Simulation summary

tetragonal SrCaSF₂ (P4/mmm), 2/2 SL
functional: HSE06 hybrid DFT
calculated band gap Eg: 4.03 eV

Rh3PtGa2 (P2/m), +1% biaxial strain in the (001) plane
functional: DFT (PBEsol)
calculated band gap Eg: 0.00 eV

NaGeSb (R3m)
functional: HSE06 hybrid DFT
calculated band gap Eg: 0.33 eV

delafossite LaCuO₂ (R3̄m)
functional: rev-vdW-DF2
calculated band gap Eg: 2.62 eV

K3Na6As2P (Immm), +3% biaxial strain in the (010) plane, other dimensions held
functional: r2SCAN+D3(BJ)+SOC
calculated band gap Eg: 0.95 eV

tetragonal Ru₂GeSn (P4/mmm)
functional: DFT-LDA
calculated band gap Eg: 0.00 eV

cubic ZrV₄Hf (F4̄3m)
functional: HSE06 hybrid DFT
calculated band gap Eg: 0.00 eV

Al8P5Sb3 (Pm), +2.25% biaxial strain in the (010) plane
functional: HSE06 hybrid DFT
calculated band gap Eg: 0.90 eV

monoclinic BiSbSTe₂ (Cm), uniaxially strained by +2% along [010]
functional: r2SCAN+D3(BJ)
calculated band gap Eg: 0.53 eV

tetragonal Ga₂SSe₂ (I4₁md)
functional: TASK
calculated band gap Eg: 3.11 eV

fluorite-type cobalt disilicide (Fm3̄m), -1% (111) biaxial strain
functional: LDA (VWN)
calculated band gap Eg: 0.00 eV

CdZnTe2 (R3m)
functional: DD-r2SCANH
calculated band gap Eg: 1.77 eV